First-principles data

compound, space group, system, method, remark, result
SmPdAl, "Pnma, no. 62", -, r2SCAN, -, V/N 21 Å^3/atom
Mg2Al2S5, P-3m1, temperature: 300, Boltzmann equation in the hybrid HSE06+D3, -, "average lattice thermal conductivity at 300 K from the Boltzmann transport equation (HSE06) 11.89 W/(m K); lowest principal lattice thermal conductivity (LTC) at 300 K from an HSE06 phonon BTE calculation 2.19 W/(m K); κph anisotropy ratio (max/min, 300 K, HSE06-BTE) 7.64; mean frequency-normalised phonon linewidth at 300 K from HSE06 Boltzmann transport 1.20 %; coherence (tunnelling) conductivity normalised to total κL at 300 K (HSE06 + BTE) 1.64 %"
ScAu4In, "I-4, no. 82", -, r2SCAN, -, E_form -0.4 eV atom⁻¹
Hf4GaC3, "P63/mmc, no. 194", -, "r2SCAN, Reuss's bound at 300 K", -, r2SCAN-calculated K_Reuss at 300 K 175.9 GPa
copper(I) tetracyanoborate (CuBC4N4), "P-43m, no. 215", -, DD-RSH-CAM with spin-orbit coupling, -, "computed bandgap difference (lowest direct − fundamental, DD-RSH-CAM) 0.13 eV"
FeCo2, "P4/mmm, no. 123", -, r2SCAN, -, "minimum directional plasma frequency 6.81 eV; intraband plasma frequency maximised over crystal directions 7.07 eV; plasma energy along the a direction 6.81 eV; plasma frequency ωp along b 6.81 eV; ħω_p,c 7.07 eV; rms electron velocity at the Fermi level 5.31 10⁵ m/s"
La4BiTe7, "P-42m, no. 111", -, r2SCAN+rVV10, -, V/N 32 Å^3/atom
ZnAlAsS, Pmn21, -, r2SCANh, without LO-TO splitting, highest optical phonon frequency at Γ 407 1/cm
Mn5Ga3, Cmmm, -, r2SCAN, -, K0 79 GPa
NbNi5Cu2, "I4/mmm, no. 139", -, isotropic Eliashberg theory in r2SCAN, -, Tc from the isotropic Eliashberg equations using r2SCAN with any SOC correction applied 0.0 K
Pr12Ni6Sb, "Im-3, no. 204", -, r2SCAN, 4f moments left out, magnetic moment per atom 0.0 μ_B/atom
ordered ZnSiAs0.5P1.5, "C2, no. 5", -, Boltzmann equation in r2SCAN, -, "r2SCAN BTE coherent share of κ_lat at 300 K 0.00 %; κL,max/κL,min at 300 K (r2SCAN, BTE) 1.20; smallest principal value of the lattice thermal conductivity tensor at 300 K from the Boltzmann transport equation with r²SCAN 20.80 W/(m K); mean relative phonon linewidth at 300 K (BTE, r2SCAN) 0.70 %; orientationally averaged κ_lat at 300 K from r2SCAN 23.1 W/(m K)"